First-principles data

tetragonal SnPd6Cr [P4/mmm] was studied in BLYP, where its DOS within ~0.4 eV of E_F equals 0.927 states/eV per atom, its spin polarization near E_F equals 43.97 % and its max. atomic spin moment m_s equals 3.043 μB.
Within r2SCAN-L, a tin substitutional on gallium (next to 8 Ga and 4 Mg) in tetragonal AlGa6Mg [P4/mmm] (with 8.33% tin) is found to have a DOS within ~0.4 eV of E_F of 0.366 states/eV per atom.
monoclinic AlPd8Fe2 [C2/m] was studied in r²SCAN, where its DOS within ~0.4 eV of E_F equals 0.575 states/eV per atom, its spin polarization near E_F equals -45.77 % and its max. atomic spin moment m_s equals 3.509 μB.
monoclinic BiSc2S [C2/m] was studied in LDA, where its DOS within ~0.4 eV of E_F equals 0.533 states/eV per atom.
A cobalt substitutional on molybdenum in D019 Ir3Mo (with 16.7% cobalt) was studied in SOGGA11, where its DOS within ~0.4 eV of E_F equals 0.705 states/eV per atom, its spin polarization near E_F equals -9.42 %, its total spin magnetic moment of the cell equals 3.055 μB and its max. atomic spin moment m_s equals 1.975 μB.
A copper substitutional on rhodium in cubic AuRhMg2 [Fm-3m] (1 out of 8) was studied in HSEsol, where its DOS within ~0.4 eV of E_F equals 0.330 states/eV per atom.
Ca2AgAl7 [P4mm] was studied in HSE12s, where its DOS within ~0.4 eV of E_F equals 0.210 states/eV per atom.
Within r2SCAN+SOC, rhombohedral AgPt3Ca4 [R-3m] is found to have a DOS within ~0.4 eV of E_F of 0.321 states/eV per atom.